Simulation summary

DFT (PBEsol) gives randomly placed Ni atoms on Ti sites in TiSi2 (Fddd) (11.9 per 100 lattice sites, or 36% of the Ti sites) a typical nearest-neighbor distance d(Ni–Ni) of 3.44 Å, a typical interatomic distance from nickel to the closest titanium atom of 3.00 Å, a typical interatomic distance from nickel to the closest silicon atom of 2.36 Å, a typical nearest-neighbor distance d(Ti–Ti) of 3.12 Å, a typical interatomic distance from titanium to the closest silicon atom of 2.51 Å and a typical nearest-neighbor distance d(Si–Si) of 2.48 Å.